First-principles data

* HfZrO4 (space group Pc, No. 7), W replacing Hf paired with N replacing O (WHf–NO), polar orthorhombic phase, Hf and Zr in alternate (001) planes, charge 0, spin 1/2, on the O site with 2 Hf and 1 Zr at a mean 2.11 Å, about C1 symmetry, nucleus: Zr with 7 O at 2.04 to 2.28 Å, 3.4 Å from the atom with the most spin: PBEsol on HSE06 geometries (remark: not checked against measurements) CQ(⁹¹Zr) -21.7 MHz
* monoclinic ZrO2, Ge replacing Zr paired with Ga replacing Zr (GeZr–GaZr), charge 0, spin 1/2, about C1 symmetry, nucleus: Zr with 7 O at 2.09 to 2.25 Å, 3.36 Å from the atom with the most spin: DD-PBE0 on HSE06 geometries (remark: a lower, rearranged state exists) CQ(⁹¹Zr) -24.1 MHz, net unpaired spin inside the atomic Voronoi polyhedron -0.004 electrons
* ZrSiO4 (space group I41/amd, No. 141), O vacancy defect paired with Y replacing Zr (VO–YZr), charge 0, spin 1/2, about Cs symmetry, nucleus: Zr with 8 O at 2.11 to 2.28 Å, 3.66 Å from the atom with the most spin: HSE06 (remark: this charge is never the stable one) CQ(⁹¹Zr) 22.9 MHz, η 0.56, net unpaired spin inside the atomic Voronoi polyhedron 0.011 electrons, Ns↑ − Ns↓ in the atom's PAW sphere 0.003 electrons, p-orbital spin population in the atom's PAW sphere 0.001 electrons, Nd↑ − Nd↓ in the atom's PAW sphere 0.007 electrons
* 2H-AlN, N vacancy defect paired with Zr replacing Al (VN–ZrAl), charge +1, spin 1/2, about Cs symmetry, nucleus: Zr with 4 N at 2.04 to 2.79 Å, part of the defect and with the most spin: PBEsol on HSE06 geometries (remark: not checked against measurements) CQ(⁹¹Zr) -25.5 MHz
* alpha-Al2O3 (space group R-3c), F on O's site next to Zr on Al's site, charge -1, spin 1/2, about C1 symmetry, nucleus: Zr with 5 O at 2.06 to 2.37 Å and 1 F at 2.11 Å, part of the defect and with the most spin: DD-PBE0 on HSE06 geometries (remark: not checked against measurements) CQ(⁹¹Zr) -25.6 MHz
* low quartz (SiO2), Zr replacing Si paired with Zr replacing Si (ZrSi–ZrSi), charge -1, spin 1/2, about C1 symmetry, nucleus: Zr with 4 O at 1.93 to 1.97 Å, part of the defect, 3.06 Å from the atom with the most spin: PBEsol on HSE06 geometries (remark: not checked against measurements; a lower, rearranged state exists) CQ(⁹¹Zr) 38.8 MHz
* bixbyite In2O3 (space group Ia-3, No. 206), F interstitial paired with Zr replacing In (F_i–Zr_In), charge +1, spin 1/2, on the In site with 6 O at a mean 2.19 Å, about C1 symmetry, nucleus: Zr with 6 O at 2.08 to 2.19 Å and 1 F at 2.09 Å, part of the defect, 2.14 Å from the atom with the most spin: HSE06 (remark: a lower, rearranged state exists) CQ(⁹¹Zr) 27.4 MHz, η 0.71, net unpaired spin inside the atomic Voronoi polyhedron -0.012 electrons, Ns↑ − Ns↓ in the atom's PAW sphere -0.002 electrons, p-orbital spin population in the atom's PAW sphere -0.001 electrons, Nd↑ − Nd↓ in the atom's PAW sphere -0.010 electrons
* monoclinic HfO2 (space group P21/c, No. 14), Zr replacing Hf paired with Lu replacing Hf (ZrHf–LuHf), charge 0, spin 1/2, about C1 symmetry, nucleus: Zr with 7 O at 2.01 to 2.27 Å, part of the defect, 3.8 Å from the atom with the most spin: HSE06 CQ(⁹¹Zr) -24.5 MHz, η 0.22, net unpaired spin inside the atomic Voronoi polyhedron -0.001 electrons, Nd↑ − Nd↓ in the atom's PAW sphere -0.001 electrons